First-principles data

Formula & Space group & System & Functional & Result \\
\hline
Co4FeNi8(110) slab & C2/m, no. 12 & 9.5-Å-thick slab & DFT-r2SCAN & electronic density of states near the Fermi level (within about 0.2 eV) 0.882 states/eV per atom; near-E_F spin polarization -67.18 %; max. atomic spin moment m_s 3.137 μB \\
AlFeRuTa(110) slab & F-43m, no. 216 & 8.5-Å-thick slab & DFT-HSE06 & max. atomic spin moment m_s 2.700 μB \\